Simulation summary

A Si atom (in C6H16NSi; bonded to 2 H and N, and to O of the surface) of reacted SiH3(NiPr2) (split into C6H16NSi (on Hf and O) and H (on Hf)) on bare monoclinic HfO2(001) (coverage 0.95 per nm²) was studied in PBEsol ΔSCF on r2SCAN+rVV10 geometries (remark: its lab check passed, but had no case like this; the surface is metastable, as it has a lower form; other products may be lower), where its core-level Si 2p3/2 binding energy (from the vacuum level of the adsorbate-free surface, calibrated to one measured line) equals 107.02 eV. Within RPBE ΔSCF on r2SCAN+rVV10 geometries, a surface Si atom (bonded to 4 Ni and Si, and to Ru of the adsorbate; 0.2 Å above the adsorbate-free surface's top heavy atom; one of 2 alike) beside intact adsorbed RuCp2 on clean (010) face of orthorhombic NiSi (Pnma, shortest axis b) (adsorption density 0.89 nm⁻²) (remark: its lab check passed, but had no case like this; the thin slab distorts; the surface is metastable, as it has a lower form; partly dissociated, with a bond stretched by over 18%) is found to have a core-level Si 2p3/2 binding energy (from the Fermi level, calibrated to one measured line) of 99.22 eV and a core-level Si 2p3/2 binding-energy shift (relative to the substrate's own line) of -0.46 eV.